First-principles data

Calculations on Na(110) deposited on MgF2(110) with r2SCAN+rVV10 (remark: this method failed a lab check: work of separation) yield a work of separation of 0.494 J/m².
With r2SCAN+rVV10, we obtain for monoclinic HfZrO4(001) [ferroelectric hafnia (100)] deposited on PtS(101) a work of separation of 1.35 J/m², a shortest distance across of 2.13 Å and an interface dipole of 0.288 eV.